Simulation summary

Compound & Space group & System & Functional & Result \\
\hline
intermetallic MgAu6Zn & P4/mmm & - & PET-OMAD-S (machine-learned potential) & bulk modulus K 139 GPa \\
SnSiO4 & Cmmm & under biaxial strain of +2.4% in the (001) plane & HSE06 & theoretical direct band gap 3.351 eV \\
SnSi2O6 & C2 & - & rVV10 & m_e* 0.54 m₀ \\
intermetallic Ag2CoSn & Fm-3m & - & AM05 & density of electronic states g(E) within roughly 0.2 eV on either side of the Fermi level 1.186 states/eV per atom; Fermi velocity averaged over the Fermi surface 2.595 10⁵ m/s; spin polarization P close to the Fermi level -70.14 %; highest spin magnetic moment among all atomic sites 1.318 μ_B \\